DFT results

crystal  space group  case  theory  remark  result
Ta(110) with 3.3 F/nm² on the terrace  -  etch step *TaF + *F → TaF2(g) (the Ta is an adatom, and takes F from the terrace), surface area of 1.23 nm² per cell  transition-state theory on r2SCAN+rVV10  not checked against measurements; a higher saddle may lie on the way; the products lie above the transition state  log10 of the rate constant for crossing the barrier (in s⁻¹) at 25 °C 3.0; log10 of the rate constant for crossing the barrier (in s⁻¹) at 250 °C 7.2; log10 of the rate constant for crossing the barrier (in s⁻¹) at 600 °C 9.4
Si0.5Ge0.5(100)-2×1 capped with one F per dimer atom  -  etch step (*GeF)(*Si)2SiF + F(g) → (*GeF)(*Si)SiF2 + *Si• (F• breaking the Si-Si back bond), before the step the site Si has bonds of 1.59 (to F), 2.35 and 2.36 (to Si) and 2.47 Å (to Ge), 1.22 nm² slab cell  r2SCAN+rVV10  not checked against measurements; its electronic state is in doubt; one random arrangement of the alloy  energy of the product relative to the separated reactants -3.65 eV; reaction energy from the separated reactants to the product, at the best site found -3.79 eV
magnesium aluminium oxide spinel  -  lead-on-aluminum substitution  DD-RSH-CAM  -  r_min(Pb–O), charge state q = +1 2.09 Å; Pb off-site displacement, q = +1 0.00 Å; r_min(Pb–O), charge state q = -1 2.33 Å; Pb off-site displacement, q = -1 0.10 Å; r_min(Pb–O), charge state q = -2 2.36 Å; Pb off-site displacement, q = -2 0.00 Å
HfSiO4 (hafnium(IV) silicate)  I4_1/amd  complex formed by a titanium-on-hafnium substitution and the oxygen vacancy, charge +1, spin 1/2, about Cs symmetry, nucleus: O with 1 Si at 1.65 Å, 1 Hf at 2.19 Å and 1 Ti at 2.19 Å, 2.19 Å from the atom with the most spin  DD-PBE0 on HSE06 geometries  the sign means little, as η is near 1  nuclear quadrupole coupling constant of ¹⁷O 3.71 MHz
OH-terminated m-HfO2(-111) (terminal OH: 2.3 nm⁻², bridging OH: 2.3 nm⁻²)  -  surface Hf atom (bonded to 6 O, and to Cl of the adsorbate; 1.5 Å below the adsorbate-free surface's top heavy atom; one of 2 alike) beside reacted WCl6 (split into Cl5W (on Hf and O) and Cl (on Hf)), adsorbed at a surface density of 0.76 × 10¹⁴ per cm²  PBEsol ΔSCF on r2SCAN+rVV10 geometries  its lab check passed, but had no case like this; other products may be lower; less sure for a transition metal in a compound  hafnium 4f7/2 core-electron binding energy shift (ΔCEBE) from the same level in the substrate 0.05 eV
ferroelectric lithium metaniobate  -  barium-on-lithium substitution  DD-RSH-CAM  this method missed its lab check on levels  free-to-bound emission linewidth at 300 K (hole capture in charge state 0) 0.74 eV
BAs (F-43m) with Si on 6.25% of the B sites (2.3×10²¹ cm⁻³)  -  periodic array of neutral dopants, at the undoped r2SCAN lattice, site symmetry -43m  r2SCAN  not checked against measurements  mean NN distance d_NN of Si 2.276 Å; off-site displacement of the silicon atom 0.00 Å; average distance from the original host atom to its nearest neighbors before substitution 2.072 Å
SiF4* scission to SiF3* + F* on Si-terminated IrSi (011) (axis convention b < a < c) precovered by 15.3 Si nm⁻²  -  in-plane cell area 1.57 nm²  r2SCAN+rVV10//rev-vdW-DF2  the same calculation in rev-vdW-DF2 missed its lab check on clean surfaces' barriers; the surface itself rearranges; the layer is metastable; DFT didn't follow the whole path  activation barrier relative to the adsorbed reactant 0.70 eV; activation barrier for the back reaction starting from separately adsorbed products 2.00 eV; transition-state energy relative to the gas-phase reactant 0.41 eV